| formula | symmetry | method | remark | total magnetic moment per atom [Bohr magnetons per atom] |
|---|---|---|---|---|
| α-P4S4 | C2/c | r2SCAN+rVV10 | - | 0.00 |
| Mg27Te17Se6S4 | F-43m | r2SCAN+rVV10 | - | 0.00 |
| InRh₃Te₂S₃ | Pca2₁ | r2SCAN+rVV10 | - | 0.00 |
| TiNi15Cu14H16 | P4 | DFT-r2SCAN | - | 0.00 |
| MnCu₄Sn | F4̄3m | DFT-r2SCAN | - | 0.00 |
| LaPd₅ | P6/mmm | DFT-r2SCAN | - | 0.00 |
| InTi6O4N4 | P21/m | DFT-r2SCAN | - | 0.00 |
| LaYSn₆ | Fm3̄m | DFT-r2SCAN | - | 0.00 |
| Mg₄Ir₆AuAs₆ | Im3̄m | DFT-r2SCAN | - | 0.00 |
| orthorhombic yttrium nickelate | - | DFT-r2SCAN | - | 0.20 |
| Ni2CoGa | I4/mmm | DFT-r2SCAN | - | 0.56 |
| Ba4Sr2Mg2MnTiMo2O18 | Immm | r2SCAN+U | - | 0.00 |
| Pd₂PtAl₆ | I4/mcm | DFT-r2SCAN | - | 0.00 |
| Cu₂MoTe₄ | I4̄2m | r2SCANh | - | 0.00 |
| ZrAs2 | I4/mcm | DFT-r2SCAN | - | 0.00 |
| HfZrBeGe₃Se | Cmcm | DFT-r2SCAN | - | 0.00 |
| KSr₄GdYAl(BO₃)₆ | P1 | DFT-r2SCAN | the magnetic order is undecided | 0.22 |
| Ga2SiTe | P-4m2 | r2SCAN+rVV10 | - | 0.00 |
| Sr13Nd3Al8Ta8O48 | F-43m | DFT-r2SCAN | 4f moments left out | 0.03 |
| Ga₂Al₇As₉ | P6₃cm | r2SCAN+rVV10 | - | 0.00 |
| Sc₃Sb₄ | P4/nmm | DFT-r2SCAN | - | 0.00 |
| NiPtSi2 | Pmn21 | DFT-r2SCAN | - | 0.00 |
| HfNiSb | P6₃mc | DFT-r2SCAN | - | 0.00 |
| ZnAlSbTe | P222₁ | DFT-r2SCAN | - | 0.00 |
| beryllium sulphide | R3m | HSE06+D3 | - | 0.00 |
| KBiO3 | Pn-3 | DFT-HSE06 | - | 0.00 |
| Y₂HfN₃ | P3̄m1 | DFT-r2SCAN | - | 0.00 |
| Cs₃Bi₂Ta₃O₁₂ | R3̄m | DFT-r2SCAN | - | 0.00 |
| LiAlTa₂Nb₂O₁₂ | C2/m | DFT-r2SCAN | - | 0.00 |
| Ba₈Sr₇Ca₈EuMo₈O₄₈ | P1 | DFT-r2SCAN | the magnetic order is undecided | 0.09 |
| FeRuIrGe | P21/m | DFT-r2SCAN | - | 0.00 |
| RbCuZrS₃ | Cmcm | DFT-r2SCAN | - | 0.00 |